compound  theory  nearest-neighbor Hf distance at the lowest-energy site [Å]  adatom height at the lowest-energy site, relative to the outermost atom of the clean surface [Å]  absolute Hirshfeld spin moment of the adatom at its most stable site [μB]  hcp−fcc hollow-site energy difference [eV]
single H atom adsorbed on Hf(0001)  DFT-PBEsol  2.09  1.12  0.00  -0.012